First-principles data

Q: What does transition-state theory on r2SCAN+rVV10 give for the reaction O-P(NMe2)2* + H2O → O-P(NMe2)(OH)* + HNMe2 (co-reactant's ligand exchange; following O-H* + P(NMe2)3 → O-P(NMe2)2* + HNMe2; the grafted P is bonded to one O of the surface) on (101) surface of α-cristobalite SiO2 with 4.9 Q³ silanols per nm² (A_cell = 1.63 nm²) (remark: this method missed its lab check on barriers; a higher saddle may lie on the way; a lower path may exist)?
A: The log10 of the rate constant of crossing the barrier in s⁻¹ (from the adsorbed state, 300 °C) is -0.6 and the log10 of the rate constant of crossing the barrier in s⁻¹ (from the adsorbed state, 400 °C) is 1.5.